Computed values

We ran transition-state theory on optB88-vdW//r2SCAN+rVV10 on the reaction C6H15Si* + H2O → C6H16OSi + H* at a full inhibitor layer of butyl(dimethylamino)dimethylsilane (bound by SiMe2(nBu)(NMe2) + H* → SiC6H15* + C2H7N; 2.1 per nm²) on amorphous SiO2 with 4.1×10¹⁴ OH/cm² (1.45 nm² cell, gas at 10 Pa) (remark: r2SCAN+rVV10 missed its lab check on layers' densities and losses; a higher saddle may lie on the way; one patch of a glass that a learned potential made; the slab has a lower form) and found that its log10 of the net turnover frequency in s⁻¹ at 150 °C, neglecting competing reactions is -11.1, its log10 of the net turnover frequency in s⁻¹ at 250 °C, neglecting competing reactions is -9.0, its log10 of the net turnover frequency in s⁻¹ at 350 °C, neglecting competing reactions is -7.5 and its log10 of the net turnover frequency in s⁻¹ at 450 °C, neglecting competing reactions is -6.4. When the reaction PCl3 → PCl2* + Cl* on Ge(100)-2×1:H, with a single H on every dimer atom (1.28 nm² cell, gas at 10 Pa) is calculated with transition-state theory on HSE06-D3(BJ)//r2SCAN+rVV10 (remark: r2SCAN+rVV10 missed its lab check on sticking probabilities; a structure isn't fully relaxed; an approximate top, which may be no true saddle; other bonds change too; the product can fall back, so it assumes a further step that takes 1 s; the saddle may be that of another motion), the log10 of the net turnover frequency in s⁻¹ at 150 °C, neglecting competing reactions is -11.9, the log10 of the net turnover frequency in s⁻¹ at 250 °C, neglecting competing reactions is -9.6, the log10 of the net turnover frequency in s⁻¹ at 350 °C, neglecting competing reactions is -8.2 and the log10 of the net turnover frequency in s⁻¹ at 450 °C, neglecting competing reactions is -8.2. When the reaction Hf(NMe2)4 → Hf(NMe2)3* + NMe2* (Hf(NMe2)4 = tetrakis(dimethylamido)hafnium) at a full inhibitor layer of octylphosphonic acid (bound by OctPO3H2 → PC8H18O3* + ½ H2; 5.7 per nm²) on Ru(0001) (clean surface) (1.57 nm² cell, gas at 10 Pa) is calculated with transition-state theory on rev-vdW-DF2//r2SCAN+rVV10 (remark: not checked against measurements; a structure isn't fully relaxed; a surface atom is drawn up, over an unknown barrier; from a constrained structure, not a true saddle; the final products' energy is unknown; with estimated vibrations), the log10 of the net turnover frequency in s⁻¹ at 150 °C, neglecting competing reactions is -88.0, the log10 of the net turnover frequency in s⁻¹ at 250 °C, neglecting competing reactions is -72.4 and the log10 of the net turnover frequency in s⁻¹ at 350 °C, neglecting competing reactions is -61.8. When the reaction [C6H6N]* + Ru(tmm)(CO)3 → [C6H6N]Ru(tmm)(CO)2* + CO (Ru(tmm)(CO)3 = tricarbonyl(trimethylenemethane)ruthenium) at a full inhibitor layer of aniline (bound by aniline + OH* → C6H6N* + H2O; 3.6 per nm²), less one molecule per cell, on Co native oxide surface model: wurtzite CoO(0001), 5.7 OH/nm², all bridging (1.40 nm² cell, gas at 10 Pa) is calculated with transition-state theory on r2SCAN+rVV10 (remark: not checked against measurements; a higher saddle may lie on the way; from a constrained structure, not a true saddle; other bonds change too; the constraint may raise the top; with estimated vibrations), the log10 of the net turnover frequency in s⁻¹ at 150 °C, neglecting competing reactions is -36.8, the log10 of the net turnover frequency in s⁻¹ at 250 °C, neglecting competing reactions is -30.1 and the log10 of the net turnover frequency in s⁻¹ at 350 °C, neglecting competing reactions is -25.5. We ran transition-state theory on optB88-vdW//r2SCAN+rVV10 on the reaction Ru(EtCp)2 → Ru(EtCp)* + EtCp* (Ru(EtCp)2 = bis(ethylcyclopentadienyl)ruthenium) at a full inhibitor layer of butylsilane (bound by SiH3(nBu) → SiC4H11* + ½ H2; 6.1 per nm²), less one molecule per cell, on Cu(111) (clean surface) (1.48 nm² cell, gas at 10 Pa) (remark: not checked against measurements; a surface atom is drawn up, over an unknown barrier; from a constrained structure, not a true saddle; its electronic state is in doubt; the final products' energy is unknown; with estimated vibrations) and found that its log10 of the net turnover frequency in s⁻¹ at 150 °C, neglecting competing reactions is -47.1, its log10 of the net turnover frequency in s⁻¹ at 250 °C, neglecting competing reactions is -38.2 and its log10 of the net turnover frequency in s⁻¹ at 350 °C, neglecting competing reactions is -32.1. We ran transition-state theory on rev-vdW-DF2//r2SCAN+rVV10 on the reaction [C3H4F3S]* + MoCl5 → Cl* + [C3H4F3S]MoCl4* at a full inhibitor layer of CF3C2H4SH (bound by CF3C2H4SH → C3H4SF3* + ½ H2; 6.1 per nm²), less one molecule per cell, on W(110) (clean surface) (1.48 nm² cell, gas at 10 Pa) (remark: not checked against measurements; from a constrained structure, not a true saddle; the reference layer relaxed to a lower form; the top may be a constrained point on the way into the layer; with estimated vibrations) and found that its log10 of the net turnover frequency in s⁻¹ at 250 °C, neglecting competing reactions is -11.9, its log10 of the net turnover frequency in s⁻¹ at 400 °C, neglecting competing reactions is -9.5 and its log10 of the net turnover frequency in s⁻¹ at 550 °C, neglecting competing reactions is -8.0. When the reaction Mo(CO)6 → Mo(CO)5* + CO* at a full inhibitor layer of pyridine (bound by pyridine → C5H4N* + ½ H2; 4.6 per nm²), less one molecule per cell, on Mo(110) (clean surface) (1.54 nm² cell, gas at 10 Pa) is calculated with transition-state theory on rev-vdW-DF2//r2SCAN+rVV10 (remark: not checked against measurements; from a constrained structure, not a true saddle; the rate leaves out the wait in a deeper state, so may be far too fast; the top may be a constrained point on the way into the layer; with estimated vibrations), the log10 of the net turnover frequency in s⁻¹ at 150 °C, neglecting competing reactions is -1.0, the log10 of the net turnover frequency in s⁻¹ at 250 °C, neglecting competing reactions is -1.4 and the log10 of the net turnover frequency in s⁻¹ at 350 °C, neglecting competing reactions is -1.7. We ran transition-state theory on optB88-vdW//r2SCAN+rVV10 on the reaction O-H* + Hf(MeCp)2Me(OMe) → O-Hf(MeCp)2(OMe)* + CH4 (Hf(MeCp)2Me(OMe) = methoxo(methyl)bis(methylcyclopentadienyl)hafnium) on TiN(111) surface with a full O monolayer at bulk-continuation N sites, one in three O present as O-H (1.62 nm² cell, gas at 10 Pa) (remark: r2SCAN+rVV10 missed its lab check on sticking probabilities; a lower path may exist) and found that its log10 of the net turnover frequency in s⁻¹ at 150 °C, neglecting competing reactions is 1.2, its log10 of the net turnover frequency in s⁻¹ at 250 °C, neglecting competing reactions is 0.4, its log10 of the net turnover frequency in s⁻¹ at 350 °C, neglecting competing reactions is -0.2 and its log10 of the net turnover frequency in s⁻¹ at 450 °C, neglecting competing reactions is -0.7. We ran transition-state theory on rev-vdW-DF2//r2SCAN+rVV10 on the reaction O-H* + Ru(tmm)(CO)3 → O-Ru(CO)3(tmm·H)* (Ru(tmm)(CO)3 = tricarbonyl(trimethylenemethane)ruthenium) at a full inhibitor layer of ethanol (bound by EtOH + OH* → C2H5O* + H2O; 3.4 per nm²) on native oxide of molybdenum, modeled as amorphous MoO3 with 4.1 OH per nm² (1.46 nm² cell, gas at 10 Pa) (remark: not checked against measurements; from a constrained structure, not a true saddle; one patch of a glass that a learned potential made; the product can fall back, so it assumes a further step that takes 1 s; with estimated vibrations) and found that its log10 of the net turnover frequency in s⁻¹ at 150 °C, neglecting competing reactions is -4.2, its log10 of the net turnover frequency in s⁻¹ at 250 °C, neglecting competing reactions is -6.0 and its log10 of the net turnover frequency in s⁻¹ at 350 °C, neglecting competing reactions is -7.1. When the reaction HfCl4 → HfCl3* + Cl* at a full inhibitor layer of methanethiol (bound by MeSH + OH* → CH3S* + H2O; 3.3 per nm²), less one molecule per cell, on amorphous HfO2 with 6.7×10¹⁴ OH/cm² (1.19 nm² cell, gas at 10 Pa) is calculated with transition-state theory on rev-vdW-DF2//r2SCAN+rVV10 (remark: not checked against measurements; one patch of a glass that a learned potential made; the product can fall back, so it assumes a further step that takes 1 s; with estimated vibrations), the log10 of the net turnover frequency in s⁻¹ at 150 °C, neglecting competing reactions is -3.0, the log10 of the net turnover frequency in s⁻¹ at 250 °C, neglecting competing reactions is -3.9 and the log10 of the net turnover frequency in s⁻¹ at 350 °C, neglecting competing reactions is -5.4. When the reaction [C6H5N]H* + Hf(NMe2)4 → [C6H5N]Hf(NMe2)3* + HNMe2 (Hf(NMe2)4 = tetrakis(dimethylamido)hafnium) at a full inhibitor layer of aniline (bound by aniline → C6H6N* + H*; 2.7 per nm²), less one molecule per cell, on adsorbate-free (010) face of NiSi (Miller indices referred to the Pnma cell with b shortest) (1.13 nm² cell, gas at 10 Pa) is calculated with transition-state theory on r2SCAN+rVV10 (remark: not checked against measurements; the slab has a lower form; with estimated vibrations), the log10 of the net turnover frequency in s⁻¹ at 150 °C, neglecting competing reactions is -0.6, the log10 of the net turnover frequency in s⁻¹ at 250 °C, neglecting competing reactions is -1.9 and the log10 of the net turnover frequency in s⁻¹ at 350 °C, neglecting competing reactions is -2.7. When the reaction Si-H* + Hf(OtBu)4 → Si-Hf(OtBu)3* + tBuOH (Hf(OtBu)4 = tetrakis(tert-butoxo)hafnium) on hydrogen-terminated 4H-SiC(0001) surface with one H bonded to each topmost Si (1.56 nm² cell, gas at 10 Pa) is calculated with transition-state theory on HSE06-D3(BJ)//r2SCAN+rVV10 (remark: r2SCAN+rVV10 missed its lab check on sticking probabilities; from a constrained structure, not a true saddle; on the hexagonally stacked one of this polytype's two terraces; with estimated vibrations), the log10 of the net turnover frequency in s⁻¹ at 150 °C, neglecting competing reactions is -22.6, the log10 of the net turnover frequency in s⁻¹ at 250 °C, neglecting competing reactions is -19.5, the log10 of the net turnover frequency in s⁻¹ at 350 °C, neglecting competing reactions is -17.4 and the log10 of the net turnover frequency in s⁻¹ at 450 °C, neglecting competing reactions is -15.8.